Computed values

According to SevenNet-l3i5 (machine-learned potential), NiCoMo2P2 (P-62m, hexagonal) has a cell volume per atom of 12.3 Å³/atom.

At the r2SCAN+rVV10 level, Se2S (C2, monoclinic) shows a cell volume per atom of 26.1 Å³/atom.

At the PBE+D4 level, Al3BN4 (P-43m, cubic) shows a cell volume per atom of 9.2 Å³/atom.

According to SevenNet-l3i5 (machine-learned potential), V2CoNiSi8 (R3m) has a cell volume per atom of 13.8 Å³/atom.

According to optB88-vdW, ordered Sn0.5Si0.125Ge0.375 (Cm, monoclinic) (-1.5% (001) biaxial strain) has a cell volume per atom of 29.6 Å³/atom.

At the PET-OMat-S+D3(BJ) (machine-learned potential) level, Au5HCl4 (I4/mmm, tetragonal) (P = 4.5 GPa) shows a cell volume per atom of 20.6 Å³/atom.

At the SevenNet-l3i5 (machine-learned potential) level, ordered Hf0.25Ti0.75O2 (C222, orthorhombic) (uniaxially strained by +1.5% along [100]) shows a cell volume per atom of 12.4 Å³/atom.

At the DFT (PBEsol) level, Al5Tl2 (C2/m, monoclinic) shows a cell volume per atom of 20.9 Å³/atom.